DFT results

At the DFT (PBEsol) level, NaLi2BiCl6 [R3] shows a θD from the mean sound velocity of 205.9 K.

According to DFT (PBEsol), CdIn2SiP4 [I-42m] has a c33 of 99.63 GPa, a c44 of 47.71 GPa, a highest Γ-point phonon frequency of the simulation cell of 452.0 1/cm, a Poisson's ratio νH in the Hill approximation of 0.293, a longitudinal sound speed in the polycrystalline material of 5.220 km s⁻¹ and a shear sound speed (polycrystalline) of 2.826 km s⁻¹.

According to DFT-LDA, Al6Ge5 [R-3c] (remark: doubtful: it includes the strain energy of another functional's geometry) has a ΔHf of 0.03 eV atom⁻¹.

According to DFT (PBEsol), Sr2ZnSi3 [Cm] has an average DOS within approximately ±0.2 eV of the Fermi level of 0.256 states/eV per atom, an isotropic shear modulus μ (Hill approximation) of 36.49 GPa, a Young's modulus (Voigt–Reuss–Hill average) of 88.68 GPa, an orientationally averaged unscreened plasma frequency of 2.428 eV, a (ρλ)_avg over directions of 40.64 10⁻¹⁶ Ω m² and a Poisson's ratio νH in the Hill approximation of 0.215.